formula & symmetry & case & theory & remark & result \\
\hline
amorphous In-Ga-Zn-O (In:Ga:Zn = 2:2:1) & - & O atom (bonded to 2 In, 1 Ga and 1 Zn; 2.45 Å from the defect) at interstitial H (charge -1; as H on metal; nearest metals Ga at 1.8 Å, In at 2.0 Å, In at 2.7 Å, In at 3.0 Å and Ga at 3.0 Å) & r2SCAN meta-GGA & such values missed their lab check; a learned potential made the glass; usually not the lowest form at this charge; the sign means little, as η is near 1 & C_Q(¹⁷O) -1.55 MHz; asymmetry parameter η of the electric field gradient tensor 0.97 \\
SiCl3CH3 on Si-terminated RhSi(011) in the MnP structure, indexed with b < a < c & - & - & rev-vdW-DF2 & this method missed its lab check on binding energies & ΔG of adsorption at 200 °C and a pressure of 10 Pa, harmonic adsorbate model 0.73 eV; ΔG of adsorption at 300 °C and a pressure of 10 Pa, harmonic adsorbate model 0.97 eV; ΔG of adsorption at 400 °C and a pressure of 10 Pa, harmonic adsorbate model 1.20 eV \\
free-standing graphene sheet with one Xe atom on it and a V_6 pore (one missing hexagon) whose 6 edge atoms are replaced by N & - & - & RPBE-D3(0) on r2SCAN+rVV10 geometries & r2SCAN+rVV10 missed its lab check on the few such cases measured & ΔE_ads in the physisorption well (negative when bound) -0.196 eV \\
gas-phase reaction [Zr(vinyl)4]2 → 2 Zr(vinyl)4 & - & - & a collision-limit estimate on r2SCAN-D4//PBE0-D3(BJ) & not checked against measurements; at the collision or kT/h limit & log10 of an upper bound on the high-pressure rate constant in s⁻¹ at 200 °C 13.0 \\
AlH(CH3)2 adsorbed on Al-terminated RuAl(100) & - & - & r2SCAN+rVV10//rev-vdW-DF2 & the same calculation in rev-vdW-DF2 missed its lab check on binding energies & ΔG of adsorption at 200 °C and a pressure of 10 Pa, harmonic adsorbate model -0.79 eV; ΔG of adsorption at 300 °C and a pressure of 10 Pa, harmonic adsorbate model -0.50 eV; ΔG of adsorption at 400 °C and a pressure of 10 Pa, harmonic adsorbate model -0.22 eV \\
clean (111)B surface of GaAs with 2×2 reconstruction & - & neutral Si atom on Ga's site, periodic surface cell, 1.66 nm² & HSE06-D3(BJ)//r2SCAN+rVV10 & r2SCAN+rVV10 missed its lab check & fourth-layer segregation energy, referenced to the sixth layer, negative if favourable 0.00 eV \\
InGaZnO4 & P2/m, no. 10 & vacancy-vacancy pair (V_Ga–V_O), ordered-cation cell, O site, neighbours 2 Ga + 2 Zn, d_avg = 1.99 Å, M = 1 μB (q = +2), M = 2 μB (q = +1), metastable at q = +2 & HSE06 hybrid DFT & may be a broken-symmetry spin state; one charge is never the lowest (negative U) & total mass-weighted distortion ΔQ (+2/+1) 2.98 amu^½ Å; largest atomic displacement between the +2 and +1 charge states 0.15 Å \\
amorphous In-Ga-Zn-O (In:Ga:Zn = 1:1:2) & - & Ga atom (bonded to 4 O; 3.99 Å from the defect) at an O vacancy (charge +2; the missing O was bonded to 1 In, 1 Ga and 2 Zn; nearest metals Zn at 2.4 Å, In at 2.4 Å, Zn at 2.6 Å, Ga at 2.8 Å and Ga at 3.6 Å) & LAK on r2SCAN geometries & such values missed their lab check; a learned potential made the glass; includes a lasting rearrangement of the glass & C_Q(⁷¹Ga) 10.6 MHz \\
clean ruthenium (0001) surface & - & reaction Ru(tmm)(CO)3 → Ru(tmm)(CO)2* + CO* (Ru(tmm)(CO)3 = tricarbonyl(trimethylenemethane)ruthenium) at a full inhibitor layer of pentanenitrile (bound by BuCN → C5H8N* + ½ H2; 2.5 per nm²), less one molecule per cell,, simulation cell cross-section 1.57 nm² & optB88-vdW//r2SCAN+rVV10 & not checked against measurements; a higher saddle may lie on the way; an unconfirmed saddle; the inhibitors move aside, over an unknown barrier & transition-state energy referenced to the reactants at infinite separation -2.54 eV; surface reaction barrier starting from the adsorbed state 0.27 eV; change in transition-state energy on inhibition, inhibited minus uninhibited, most favourable site on each surface 0.60 eV \\
bcc Mo(110) / 4 atomic planes of W2N (fcc metal with ordered N in half of its octahedral holes)(001) / bcc Mo(110) junction & - & layers named in order from the bottom, domain matching 8:3:8 in surface cells, strain within 2.6%, close-packed rows offset in azimuth by 8° then 8° relative to the preceding layer & LAK + Landauer transport & the same calculation in r2SCAN missed its lab check on sharp joins of pure metals; an idealized interface; a layer is distorted or partly rebuilt; a lower structure may exist & specific resistance (resistance × area) 2.54 fΩ m²; mean electron reflectivity 73.8 %; ballistic Landauer conductance per unit area 0.2900 ×10¹⁵ S/m² \\
4H-SiC & - & Ta interstitial (Ta_i), 4H polytype, charge 0, spin 1/2, about C3v symmetry, nucleus: C with 4 Si at 1.86 to 1.88 Å, 3.72 Å from the atom with the most spin, mean of 3 alike & HSE06 hybrid DFT & - & smallest-magnitude principal component of the carbon-13 HFC tensor 8.72 MHz; intermediate-magnitude principal value of the ¹³C hyperfine tensor 8.97 MHz; largest-magnitude principal value of the ¹³C hyperfine tensor 10.6 MHz; core-polarization correction to the ¹³C Fermi-contact hyperfine coupling -0.33 MHz \\
polar orthorhombic ZrO2 with both Si substitution (3.12% of cation sites) and uncompensated O-site vacancies (1.56% of O sites) & - & fully relaxed, one Zr31SiO63 special quasirandom structure (SQS), single-domain, x_1 along the long axis and x_3 along P, with P referenced to fluorite & r2SCAN+rVV10 & not checked against measurements & C11 350 GPa; C22 366 GPa; C33 358 GPa; C23 122 GPa; C13 104 GPa; C12 134 GPa \\
bare, unpassivated (-111) surface of the monoclinic polymorph of ZrO2 & - & C atom (bonded to 3 H and C; one of 2 alike) of intact adsorbed acetylacetone (enol), θ = 0.75 nm⁻² & r2SCAN+rVV10 & at best metastable, as a reacted form is lower & bond distance R(C–H) 1.09 Å; C–C bond length 1.50 Å; perpendicular height above the outermost heavy atom of the adsorbate-free substrate 2.4 Å \\
SiO2 (amorphous, Si-CH3 surface density 4.1/nm²) & - & reaction Ru(tmm)(CO)3 → RuC7H6O3(CH3)* (in which the surface's Si-C bond parts, with what it took from the surface in brackets; Ru(tmm)(CO)3 = tricarbonyl(trimethylenemethane)ruthenium), at a gas pressure of 10 Pa, in a 1.45 nm² simulation cell & transition-state theory on ωB97M-V//r2SCAN+rVV10 & r2SCAN+rVV10 missed its lab check on sticking probabilities; may include the release of crowding strain; one patch of a glass that a learned potential made; the saddle may be that of another motion; the slab may have a lower form; with estimated vibrations & log10(k/s⁻¹) from the adsorbed state at 250 °C -22.1 \\
α-Ga2O3 & R-3c, no. 167 & Ga-site As (As_Ga), direction-averaged, q = +2, n_def = 1e20 cm⁻³, carrier-phonon scattering not included & HSE06 (partly with r2SCAN force constants) + T-matrix and Boltzmann transport & the same calculation in r2SCAN missed its lab check on dopants that give free carriers; the defect's scattering is probably a little low & phonon heat conductivity at a temperature of 200 K 22.5 W/m·K; phonon heat conductivity at a temperature of 400 K 10.1 W/m·K; phonon heat conductivity at a temperature of 600 K 6.72 W/m·K \\
breaking of the silicon-silicon bond in SiH2(OH)-SiH3 (a molecular model of silicon) by the OH⁻ ion in water & - & with 3 extra explicit water molecules and 1 M etchant, via an associative route & ωB97M-V/SMD//B3LYP-D4 & this method missed its lab check & G(product complex) − G(separated reactants) at 25 °C -115.0 kJ/mol \\
β-Si3N4 & P63/m & interstitial Fe, net spin 3 μB at charge -1 and 2 μB at charge -2, in a metastable form at charge -2 & r2SCAN meta-GGA & such values missed their lab check & emission linewidth at 0 K for hole capture by the -2 charge state 0.49 eV \\
V_O in amorphous In-Ga-O (In:Ga = 1:2 at. ratio) & - & 180-atom supercell, sample 6, E_F at the CBM, referenced to ½O2 & r2SCAN meta-GGA & a learned potential made the glass; not checked against measurements; corrected for the glass's own relaxation & E_f + E_m (lowest formation energy, long-range migration barrier), q = +2 3.94 eV \\
hexagonal close-packed Ti & - & N interstitial (N_i), most stable configuration on the diffusion path & r2SCAN meta-GGA & the same calculation in PBEsol missed its lab check & lowest eigenvalue of the elastic dipole tensor (positive for lattice expansion) 2.7 eV; intermediate eigenvalue of the elastic dipole tensor (positive for lattice expansion) 2.7 eV; largest principal value of the elastic dipole tensor (positive for lattice expansion) 4.4 eV \\
the gas-phase reaction Si(NH2)2(NMe2)2 → Si(NH2)(NMe2)2 + NH2 & - & - & a collision-limit estimate on ωB97M(2)//PBE0-D3(BJ) & not checked against measurements & log10 of an upper bound on the high-pressure rate constant in s⁻¹ at 200 °C -32.1; log10 of an upper bound on the high-pressure rate constant in s⁻¹ at 300 °C -23.0; log10 of an upper bound on the high-pressure rate constant in s⁻¹ at 400 °C -16.7 \\
antiparallel bilayer of MoSe2 on WSe2 sliding from AbA BaB to AbA CbC stacking & - & sites labeled bottom to top, uppercase for anions and lowercase for cations, strained to the same lattice parameter & DFT-LDA & not checked against measurements & maximum interlayer shear stress τ_max (from AbA BaB stacking) 829 MPa \\
bare, unpassivated (0001) surface of the α polymorph of Al2O3 & - & surface Al atom (bonded to 3 O, and to N of the adsorbate; 0.3 Å above the adsorbate-free surface's top heavy atom) beside the adsorbed product of the step SiMe2(NMe2)2 → SiMe2(NMe2)* + NMe2*, θ = 0.73 nm⁻² & r2SCAN on r2SCAN+rVV10 geometries & the product may have lower forms & atoms-in-molecules (AIM) charge on Al in the ground state 2.46 e; Bader charge on core-ionised Al, counting the hole's positive charge 2.92 e \\
AlCl3 adsorbate on the clean (110) surface of copper & - & coverage 0.93 × 10¹⁴ cm⁻², molecular state & r2SCAN+rVV10 & - & shortest bond from adsorbate Al to surface Cu 2.48 Å; shortest bond from adsorbate Cl to surface Cu 2.35 Å; maximum adsorption-induced Al–Cl bond length change 0.238 Å \\
aqueous cleavage of the Ga-N bond of [Ga(OH)3-NH2]⁻ (a cluster model of GaN in an alkali) by F⁻ & - & 3 added explicit waters, c(etchant) = 1 mol/L, via initial addition of the new group to the metal & DLPNO-CCSD(T)/CBS//B3LYP-D4 plus ωB97M-V/SMD solvation & this method missed its lab check; continuum solvation is poor at so high a charge; includes the metal's uptake of water; the metal may hold too few waters & ΔG of the reactant complex vs. separated reactants (25 °C) 22.6 kJ/mol; Gibbs energy of activation Δ‡G for TS1 measured from the isolated reactants (formation of the Ga-F bond, 25 °C) 58.8 kJ/mol; Gibbs energy with respect to the infinitely separated reactants of the intermediate with the bond intact and a new group other than water coordinated to the metal at 25 °C 42.4 kJ/mol; ΔG of TS2 vs. separated reactants (Ga–N cleavage, 25 °C) 44.6 kJ/mol; G(product complex) − G(separated reactants) at 25 °C 28.5 kJ/mol \\